DFT results

When the band of the symmetric Mo-Cl stretch of Cl bonded to Mo (one mode per cell) at the reacting site before the step O-MoCl4* + H2O → O-MoCl3(OH)* + HCl (earlier: MoCl5 binds at O-H and loses Cl as HCl) on hydroxylated (101) face of α-cristobalite SiO2 with 4.9 OH nm⁻² present as single silanols (1.6 nm² cell) is calculated with DFT (PBEsol) (remark: not checked against measurements; less sure, as it couples to atoms that were held), the infrared intensity (per cell, field normal to the surface) is 22 km/mol. When the band of the Si-B stretch of BH2 bonded to Ge and Si (mixed with the skeletal bend at Ge bonded to B and two Si; motion of the slab's own bonds; one mode per cell) at the reacting site after the step BH3(g) → BH2* + H* (at the two atoms of one dimer (bare Si and bare Ge)) on Si(001)-(2×1) slab with the remaining surface sites passivated by hydrogen (2.4 nm² cell) is calculated with DFT (PBEsol) (remark: not checked against measurements; the product may have lower forms), the infrared intensity (per cell, field normal to the surface) is 1.7 km/mol.